Simulation summary

Crystal; System; Theory; Remark; A_iso(C-13) at the site of maximum spin density, q = -1 [MHz]
Si vacancy with added 2 H near the interface of nitrided SiO2 on 4H-SiC(11-20); depth 2.2 Å in 4H-SiC, interface 1; hybrid DFT (HSE06); "one site in one model; this method missed its lab check"; 100.9